DFT results

We ran HSE on AlCl3F6 (R-3) and found that its formation energy is -1.54 eV atom⁻¹. When Nb4CuBe (P4/mcc) is calculated with anisotropic Eliashberg theory in r2SCAN, the anisotropic Eliashberg Tc (r2SCAN) is 2.4 K. We ran r²SCAN on NbSr₂TlO₆ (P2₁/c, #14) and found that its magnetic moment per atom is 0.00 μB per atom. When BaZnF4 (Cmc21) is calculated with r2SCAN, of the electrons alone, at long wavelengths, the RI is 1.552 and the double refraction is 0.032. As measured, BaZnF4 (Cmc21) has a refractive index of 1.499 (at 1060 nm, least principal value). When Ir₂UB₂C (I4/mmm, #139) is calculated with r²SCAN, the magnetic moment per atom is 0.34 μB per atom. We ran r2SCAN+rVV10 on Ag2CrO4 (Fddd) and found that its magnetic moment per atom is 0.00 μB per atom. When Sr3W2O9 (C2/c) is calculated with r²SCAN, the electronic part of the relative permittivity at the r²SCAN level is 4.30. When SnAg₂Li (P4/mmm, #123) is calculated with r²SCAN, the formation energy is -0.14 eV atom⁻¹. We ran r2SCAN+rVV10 on Ga₂Mg₃As₄ (C2, #5) and found that its largest principal effective mass of holes is 0.85 m0, its energy separation between the highest and second-highest valence bands at the VBM k-point is 0.00 eV, its minimum energy separation to the next conduction band for states near the CBM is 0.39 eV, its closest approach in energy of the top valence band to the next lower band around the VBM is 0.00 eV, its splitting between the spin-up and spin-down conduction band minima is 0.00 eV and its absolute VBM offset between spin channels is 0.00 eV. We ran GGA-PBEsol on CuLa₂ (C2/m, #12) and found that its logarithmic average phonon frequency ω_log is 6.0 meV, its λL (clean limit) is 95 nm, its superconducting coherence length in the clean limit is 35 nm, its superconducting gap anisotropy on the Fermi surface is 24 % and its λ⟨ω²⟩ is 65 meV². We ran r2SCAN+rVV10 on Rb2ZnTe4 (Cmcm) and found that its formation energy is -0.71 eV atom⁻¹. We ran HSE on SnCaP₂ (P3m1, #156) and found that its calculated Eg is 0.00 eV.